Computed values

compound; symmetry; method; result; observed
AgGaSe₂; Pmn2₁; PBEsol; "crystallographic density D_x 5.654 g/cc; mean NN distance 2.418 angstrom"; AgGaSe2 (chalcopyrite, I-42d): density 5.84 g/cm³ (X-ray)
FeGeO₂; Cm; r2SCAN+rVV10; "crystallographic density D_x 5.534 g/cc; mean NN distance 1.900 angstrom; a 14.63 angstrom; lattice parameter b 2.896 angstrom; c lattice constant 4.548 angstrom; lattice parameter β (conventional cell) 90.00 degrees"; -
ordered Sn₁.₅Si₂.₅Pb₃; R3m; r2SCAN; "crystallographic density D_x 6.490 g/cc; mean NN distance 2.659 angstrom; a 4.432 angstrom; c lattice constant 78.49 angstrom; avg. NN distance at the Pb site (4 neighbors) 2.835 angstrom"; -
Ba₂CdGa₇; P4̄m2; r2SCAN; "crystallographic density D_x 6.312 g/cc; mean NN distance 2.821 angstrom; a 4.593 angstrom; c lattice constant 10.92 angstrom; mean first-shell distance at the Ga site 2.688 angstrom"; -
Fe₆CoSi₇; P4/mmm; PBEsol; "crystallographic density D_x 6.853 g/cc; mean NN distance 2.366 angstrom; a 2.731 angstrom; c lattice constant 19.18 angstrom; avg. NN distance at the Fe site (8 neighbors) 2.367 angstrom"; -
Hf₅Ga₆; Cmmm; r2SCAN; "crystallographic density D_x 10.94 g/cc; mean NN distance 2.581 angstrom; a 3.825 angstrom; lattice parameter b 27.37 angstrom; c lattice constant 3.802 angstrom; mean first-shell distance at the Hf site 3.129 angstrom"; -
mu-Nb6Fe7; R-3m; r2SCAN; "crystallographic density D_x 8.362 g/cc; mean NN distance 2.573 angstrom; a 4.916 angstrom; c lattice constant 27.00 angstrom; mean first-shell distance at the Fe site 2.665 angstrom"; -
YTiNi; Pnma; r2SCAN; "crystallographic density D_x 5.681 g/cc; mean NN distance 2.458 angstrom; a 6.884 angstrom; lattice parameter b 4.447 angstrom; c lattice constant 7.466 angstrom; mean first-shell distance at the Y site 2.687 angstrom"; -
MoSTe; R3̄m; rev-vdW-DF2; "crystallographic density D_x 6.797 g/cc; mean NN distance 2.532 angstrom; a 3.325 angstrom; c lattice constant 39.14 angstrom; avg. NN distance at the Mo site (3 neighbors) 2.408 angstrom"; -
ScBiSe₃; P1̄; r2SCAN; "crystallographic density D_x 5.778 g/cc; mean NN distance 2.713 angstrom; a 8.022 angstrom; lattice parameter b 8.140 angstrom; c lattice constant 10.79 angstrom; mean first-shell distance at the Se site 2.856 angstrom"; -
In; R3̄m; r2SCAN; "crystallographic density D_x 7.236 g/cc; mean NN distance 3.322 angstrom; a 3.353 angstrom; c lattice constant 24.35 angstrom; avg. NN distance at the In site (12 neighbors) 3.340 angstrom"; In (phase not stated): density 7430 kg/m³ (polycrystal, 100 K)
In6Rh2Pt; P-3m1; r2SCAN; "crystallographic density D_x 9.428 g/cc; mean NN distance 2.727 angstrom; a 4.483 angstrom; c lattice constant 11.03 angstrom; mean first-shell distance at the In site 3.263 angstrom"; -